Calculated properties

formula & case & method & core-level Cu 2p3/2 binding energy (from the Fermi level, calibrated to one measured line) [eV] & core-level Cu 2p3/2 binding-energy shift (relative to the substrate's own line) [eV] & initial-state part of the Cu 2p3/2 shift (relative to the substrate's own line) [eV] & final-state (screening) part of the Cu 2p3/2 shift (relative to the substrate's own line) [eV] \\
\hline
clean Cu(111) & surface Cu atom (bonded to 9 Cu, and to S of the adsorbate; 0.1 Å above the adsorbate-free surface's top heavy atom; one of 3 alike) beside intact adsorbed SH, areal coverage of 1.14 per square nanometer & r2SCAN ΔSCF on r2SCAN+rVV10 geometries & 932.74 & -0.06 & -0.03 & -0.03 \\